Computed values

compound	space group	system	theory	remark	result
orthorhombic IrRh$_2$Mg$_3$	No. 65	-	PBEsol	-	ΔE$_f$ -0.31 eV/atom
OsB	I41md	-	r2SCAN	-	volumetric mass density 16.10 g/cm^3; mean nearest-neighbor separation 2.188 Å; unit cell dimension a 2.861 Å; c-axis length 10.13 Å; mean bond length between the Os site and its 6 nearest neighbours 2.199 Å
ZnMg3SeTe3	Pmm2	-	r2SCAN+rVV10	-	ΔE$_f$ -0.96 eV/atom
In2Ga3As2Sb3	R3m	+1% biaxial strain in the (10-10) plane	PET-OMAD-S (machine-learned potential)	-	min. optical phonon freq. at Γ (imag. as negative) 28.36 cm-1
cubic PdLaSb	No. 216	lattice parameters set to ErPdSb values	PBEsol	-	min. optical phonon freq. at Γ (imag. as negative) 148.4 cm-1
rhombohedral ZnHg$_3$STe$_3$	No. 160	-1.2% (11$\bar{2}$0) biaxial strain	SevenNet-0 (machine-learned potential)	-	strain-induced change in total energy -4.515 meV/atom; average in-plane stress (σ$_{xx}$ + σ$_{yy}$)/2 (tensile > 0) -0.514 GPa
monoclinic Cs$_4$Si$_2$As$_3$P	No. 8	-	HSE06	-	directionally averaged hole effective mass (harmonic mean) 0.766 mₑ; G$_{Hill}$ 8.65 GPa; Hill-averaged Young's modulus 21.99 GPa; highest phonon frequency at q = 0 for the cell used in the calculation 457.6 cm-1; mixing enthalpy with respect to Ibam Cs$_2$SiP$_2$ and Ibam Cs$_2$SiAs$_2$ 1.132 meV/atom; polycrystalline Poisson's ratio ν (Hill average) 0.272
monoclinic Y$_2$Ge$_2$O$_7$	No. 12	under biaxial strain of +2% in the (001) plane, other dimensions fixed	PBEsol+SOC	-	strain-induced change in total energy 10.05 meV/atom; average in-plane stress (σ$_{xx}$ + σ$_{yy}$)/2 (tensile > 0) 5.527 GPa
rhombohedral Ni$_3$CoLu$_2$	No. 166	-	PBEsol	-	magnetization M 0.08 μB per atom
tetragonal Pd$_2$Ta$_3$	No. 139	-	SevenNet-0 (machine-learned potential)	without LO-TO splitting	highest optical phonon frequency at Γ 178 cm-1
orthorhombic TiZnCu$_2$S$_2$Se$_2$	No. 42	-	PET-OMat-S (machine-learned potential)	-	ΔE$_f$ -0.67 eV/atom
trigonal ZnCoCa$_2$O$_2$Se$_2$	No. 156	-	HSE06	not the ground state	volume per atom 18.8 A^3/atom
SnZnAu2S3Te	No. 8	-	HSE06	doubtful: it includes the strain energy of another functional's geometry	ΔE$_f$ -0.26 eV/atom
monoclinic Zn$_2$Sb$_2$O$_7$	No. 12	-	HSE06	-	theoretical smallest valence-to-conduction band gap at the same k-point 3.688 eV; G$_{Hill}$ 30.95 GPa; Hill-averaged Young's modulus 82.90 GPa; polycrystalline Poisson's ratio ν (Hill average) 0.339; longitudinal wave velocity of the polycrystalline aggregate 5.011 km s⁻¹; speed of sound (shear waves, polycrystal) 2.472 km s⁻¹
monoclinic BiPbZnSb	No. 9	-	PBEsol	-	bulk elastic modulus 38 GPa
Sn2PtS4Se2	P3m1	-	PET-OMat-S+D3(BJ) (machine-learned potential)	-	G$_{Hill}$ 25.57 GPa; Hill-averaged Young's modulus 64.50 GPa; elastic tensor component C$_{11}$ 136.6 GPa; elastic tensor component C$_{12}$ 44.38 GPa; elastic tensor component C$_{13}$ 23.14 GPa; elastic tensor component C$_{33}$ 38.08 GPa